Simulation summary

Calculations on vanadium in an interstitial position in silicon (charge 0, spin 5/2, about Td symmetry, nucleus: Si with 4 Si at 2.35 to 2.36 Å, 8.18 Å from the atom with the most spin, mean of 12 alike) with PBEsol on HSE06 geometries (remark: the ground state is unsure) yield a net spin on the atom (in its Voronoi cell) of 0.010 electrons.

With HSE06, we obtain for O in an interstitial position in β-silicon nitride (charge -1, spin 1/2, about Cs symmetry, nucleus: Si with 1 O at 1.76 Å and 4 N at 1.77 to 1.92 Å, 1.76 Å from the atom with the most spin) (remark: this charge is never the stable one) a net spin on the atom (in its Voronoi cell) of -0.011 electrons, a net s spin on the atom (in its PAW sphere) of -0.003 electrons, a net p spin on the atom (in its PAW sphere) of -0.007 electrons and a net d spin on the atom (in its PAW sphere) of -0.001 electrons.